Computed values

crystal & symmetry & system & theory & remark & quadrupolar coupling constant of ⁹¹Zr [MHz] & asymmetry parameter η \\
\hline
monoclinic ZrO2 & P21/c & N on O's site next to interstitial H, charge -1, spin 1/2, on the O site with 3 Zr at a mean 2.09 Å, about C1 symmetry, nucleus: Zr with 7 O at 2.03 to 2.28 Å, 3.35 Å from the atom with the most spin & HSE & not checked against measurements; this charge is never the stable one & -22.4 & 0.57 \\